First-principles data

DFT (r2SCAN) predicts that Ni3S6V2 [R-3] has a site magnetic moment (max.) of 1.53 μB and a saturation magnetization of 0.14 T.

r2SCAN+rVV10 gives Cs3Ag4C16Cl7 [Pm] a bulk modulus B of 63 GPa.

DFT (r2SCAN) gives CuMg(CO3)2 [P-1] a ΔE_f of -1.7 eV per atom.

evGW0 from PBE predicts that Ca2H5Rh [P4/nmm] has an evGW0 direct band gap of 1.44 eV.

r2SCAN+U+V predicts that Br3LiMn [P6_322] (element: Mn) has a mean Hubbard parameter U from r2SCAN linear-response calculations of 4.45 eV and a r2SCAN linear-response inter-site V averaged over the ligands of 0.05 eV.

r2SCAN+rVV10 gives CuNbTe2 [P6_3mc] a ΔE_f of -0.3 eV per atom.

DD-r2SCANH with spin-orbit coupling predicts that HgO4S [C2/c] has a DD-r²SCANH direct–fundamental gap difference E_g,dir − E_g of 0.02 eV.

RPBE against the same mixture predicts that F3LiSn [R3m] (compare: mixture) has a RPBE reaction energy for formation from the competing phases of 0.0 meV atom⁻¹.

DFT (r2SCAN) predicts that B3Ca2ClF12 [C222_1] has an average volume per atom of 15 Å³ per atom.

r2SCAN+rVV10 gives Sc2B3C [Pmm2] a G of 222 GPa and an elastic modulus of 497 GPa.

r2SCAN+rVV10 predicts that MnCl [P-3m1] has an average volume per atom of 21 Å³ per atom.

r2SCAN+rVV10 fit to orders, Monte Carlo gives Br4CrTl2 [Cmce] a Curie temperature from energy mapping of 303 K.